crystal; space group; system; functional; remark; result
1T-HfS₂; P3̄m1, trigonal; Si_S center, in the growth that favours it most, with chemical potentials relative to the elements of -0.34 eV for Si and -1.85 eV for S; r2SCAN+rVV10 with HSE06 band edges; "a lower state may be missing; not checked against measurements"; E_f(q = +2, EF = E_VBM) 0.86 eV
ZnInGaO₄ (zinc indium gallium oxide); R3m, rhombohedral; P_O center, on the 3a site with 3 Ga neighbours at a mean 1.91 Å, in the growth that favours it most, with chemical potentials relative to the elements of -1.35 eV for P and -3.07 eV for O; r2SCAN with HSE06 band edges; "an unsure finite-size correction; not checked against measurements"; E_f(q = +7, EF = E_VBM) -8.91 eV
HfZrO₄ (hafnium zirconium oxide); P2₁, monoclinic; S_O center, an ordered alloy, on the 2a site with 2 Zr + 1 Hf + 1 O neighbours at a mean 2.21 Å, with the pure elements as reservoirs; HSE06 hybrid DFT; "an unsure finite-size correction; not checked against measurements"; E_f(q = +6, EF = E_VBM) -5.17 eV
GaAl₇N₈ (gallium aluminum nitride); Cm, monoclinic; Ba_Al center, an ordered alloy, on the 2a site with 4 N neighbours at a mean 1.90 Å, in the growth that favours it most, with chemical potentials relative to the elements of -1.44 eV for Ba and -2.23 eV for Al; r2SCAN with HSE06 band edges; "not converged with the cell's size; not checked against measurements"; "E_f(q = -1, EF = E_VBM) 8.54 eV; ΔHf (EF = E_VBM + Eg/2) 5.93 eV"
Ga₇AlAs₈ (gallium aluminum arsenide); F4̄3m, cubic; Si_As center, an ordered alloy, on the 16e site with 4 Ga neighbours at a mean 2.46 Å, in the growth that favours it most, with chemical potentials relative to the elements of 0 eV for Si and -0.9 eV for As; r2SCAN with HSE06 band edges; not checked against measurements; "E_f(q = -1, EF = E_VBM) 1.02 eV; ΔHf (EF = E_VBM + Eg/2) 0.28 eV"
alpha-Sb₂Te₃; -; Taᵢ center, with the pure elements as reservoirs; HSE06 hybrid DFT; "an unsure finite-size correction; a lower state may be missing; a hybrid suits this metal reservoir poorly; not checked against measurements"; E_f(q = +3, EF = E_VBM) 0.95 eV
InAlP₂ (indium aluminum phosphide); P4̄m2, tetragonal; Ge_P center, in the growth that favours it most, with chemical potentials relative to the elements of 0 eV for Ge and -0.76 eV for P; r2SCAN with HSE06 band edges; "the defect may not keep this charge in a larger cell; not checked against measurements"; E_f(q = +2, EF = E_VBM) 1.69 eV
Al₈SbAs₇; F4̄3m, cubic; Ge_As center, an ordered alloy, on the 24g site with 4 Al neighbours at a mean 2.47 Å, in the growth that favours it most, with chemical potentials relative to the elements of 0 eV for Ge and -1.25 eV for As; r2SCAN with HSE06 band edges; not checked against measurements; "E_f(q = 0, EF = E_VBM) 1.04 eV; E_f(q = -1, EF = E_VBM) 1.34 eV; ΔHf (EF = E_VBM + Eg/2) 0.51 eV"
ScAl7N8; Cm; interstitial Ag, an ordered alloy, in the growth that favours it most, with chemical potentials relative to the elements of 0 eV for Ag; r2SCAN with HSE06 band edges; "a lower state may be missing; not converged with the cell's size; not checked against measurements"; "E_f(q = -1, EF = E_VBM) 12.32 eV; E_f(q = -2, EF = E_VBM) 17.81 eV"
Ge₄Se₃S; P1̄, triclinic; Ba_Ge center, an ordered alloy, on the 2i site with 1 S + 2 Se neighbours at a mean 2.53 Å, in the growth that favours it most, with chemical potentials relative to the elements of -5.01 eV for Ba and 0 eV for Ge; r2SCAN+rVV10 with HSE06 band edges; not checked against measurements; "E_f(q = 0, EF = E_VBM) 1.07 eV; ΔHf (EF = E_VBM + Eg/2) 1.07 eV"
luzonite Ga₃AlAs₄; -; Taᵢ center, an ordered alloy, in the growth that favours it most, with chemical potentials relative to the elements of -0.51 eV for Ta; r2SCAN with HSE06 band edges; "a lower state may be missing; an unsure finite-size correction; not checked against measurements"; "E_f(q = +4, EF = E_VBM) 3.43 eV; E_f(q = +3, EF = E_VBM) 2.88 eV"
Ga₃AlP₄ (gallium aluminum phosphide); P4̄3m, cubic; Feᵢ center, an ordered alloy, in the growth that favours it most, with chemical potentials relative to the elements of -0.09 eV for Fe; r2SCAN with HSE06 band edges; "a lower state may be missing; the defect may not keep this charge in a larger cell; not checked against measurements"; E_f(q = -2, EF = E_VBM) 7.92 eV
InAl₃As₄ (indium aluminum arsenide); P4̄3m, cubic; B_Al center, an ordered alloy, in the growth that favours it most, with chemical potentials relative to the elements of -0.24 eV for B and -1.25 eV for Al; r2SCAN with HSE06 band edges; not checked against measurements; "E_f(q = 0, EF = E_VBM) 1.38 eV; ΔHf (EF = E_VBM + Eg/2) 1.38 eV"
GaAl3P4; P-43m; Fe on Al's site, an ordered alloy, in the growth that favours it most, with chemical potentials relative to the elements of -0.51 eV for Fe and -1.1 eV for Al; r2SCAN with HSE06 band edges; not checked against measurements; "E_f(q = +2, EF = E_VBM) 1.82 eV; E_f(q = 0, EF = E_VBM) 1.51 eV; E_f(q = -1, EF = E_VBM) 2.87 eV; E_f(q = -2, EF = E_VBM) 5.36 eV; ΔHf (EF = E_VBM + Eg/2) 1.51 eV"
monoclinic ZrO₂; P2₁/c, monoclinic; Er_Zr center, in the growth that favours it most, with chemical potentials relative to the elements of -8.09 eV for Er and -9.04 eV for Zr; r2SCAN with HSE06 band edges; "the guest's 4f shell is frozen; not checked against measurements"; E_f(q = +1, EF = E_VBM) 1.02 eV
rutile MgF₂; P4₂/mnm, tetragonal; Ptᵢ center, in the growth that favours it most, with chemical potentials relative to the elements of 0 eV for Pt; r2SCAN with HSE06 band edges; "a lower state may be missing; not checked against measurements"; "E_f(q = +1, EF = E_VBM) 2.12 eV; E_f(q = 0, EF = E_VBM) 7.22 eV; E_f(q = -1, EF = E_VBM) 14.85 eV; E_f(q = -2, EF = E_VBM) 22.01 eV; ΔHf (EF = E_VBM + Eg/2) 6.86 eV"
clausthalite (PbSe); -; Gd_Pb center, with chemical potentials relative to the elements of 0 eV for Gd and 0 eV for Pb; r2SCAN+rVV10 with HSE06 band edges + a hydrogenic model with r2SCAN's band mass; "the guest's 4f shell is frozen; not checked against measurements"; E_f(q = 0, EF = E_VBM) -3.40 eV
2H-MoTe₂; P6₃/mmc, hexagonal; Ni_Mo center, in the growth that favours it most, with chemical potentials relative to the elements of -0.14 eV for Ni and -0.33 eV for Mo; r2SCAN+rVV10 with HSE06 band edges; not checked against measurements; "E_f(q = +1, EF = E_VBM) 1.39 eV; E_f(q = 0, EF = E_VBM) 1.86 eV; E_f(q = -1, EF = E_VBM) 2.69 eV; ΔHf (EF = E_VBM + Eg/2) 1.86 eV"
bixbyite In₂O₃; Ia3̄, cubic; Cuᵢ center, in the growth that favours it most, with chemical potentials relative to the elements of 0 eV for Cu; r2SCAN with HSE06 band edges; "a lower state may be missing; an unsure finite-size correction; not checked against measurements"; E_f(q = +3, EF = E_VBM) -2.12 eV
monoclinic As₂Se₃; P2₁/c, monoclinic; Ptᵢ center, in the growth that favours it most, with chemical potentials relative to the elements of -1.24 eV for Pt; r2SCAN+rVV10 with HSE06 band edges; "a lower state may be missing; not checked against measurements"; "E_f(q = +2, EF = E_VBM) 0.16 eV; E_f(q = +1, EF = E_VBM) 1.14 eV; E_f(q = 0, EF = E_VBM) 1.74 eV; E_f(q = -1, EF = E_VBM) 3.42 eV; E_f(q = -2, EF = E_VBM) 4.98 eV; E_f(q = -4, EF = E_VBM) 9.45 eV"
wurtzite CdS; P6₃mc, hexagonal; Auᵢ center, in the growth that favours it most, with chemical potentials relative to the elements of 0 eV for Au; r2SCAN+rVV10 with HSE06 band edges; "a lower state may be missing; the defect may not keep this charge in a larger cell; not checked against measurements"; E_f(q = +2, EF = E_VBM) 0.81 eV
GaAlSb2; P-4m2; interstitial Co, an ordered alloy, in the growth that favours it most, with chemical potentials relative to the elements of -0.6 eV for Co; r2SCAN+rVV10 with HSE06 band edges; "a lower state may be missing; the defect may not keep this charge in a larger cell; not checked against measurements"; E_f(q = +2, EF = E_VBM) 2.40 eV
orthorhombic SrBi₂Ta₂O₉; Cmc2₁, orthorhombic; B_O center, on the 8b site with 1 Ta neighbours at a mean 1.89 Å, in the growth that favours it most, with chemical potentials relative to the elements of -3.26 eV for B and -2.25 eV for O; r2SCAN with HSE06 band edges; "an unsure finite-size correction; a lower state may be missing; not checked against measurements"; "E_f(q = +5, EF = E_VBM) -10.65 eV; ΔHf (EF = E_VBM + Eg/2) -1.23 eV"
cubic La₂O₃; -; Ruᵢ center, in the growth that favours it most, with chemical potentials relative to the elements of 0 eV for Ru; r2SCAN with HSE06 band edges; "a lower state may be missing; an unsure finite-size correction; not checked against measurements"; "E_f(q = +5, EF = E_VBM) -6.31 eV; E_f(q = +4, EF = E_VBM) -5.41 eV"